Task: estimate the r²SCAN result for C on the Si site at the (011) twin boundary in C54 TiSi2 (area per solute 1.13 nm², axis convention a < b < c) (remark: not checked against measurements).
Answer: segregation energy from a substitutional site in bulk TiSi2 (negative if bound) (most stable site) -0.54 eV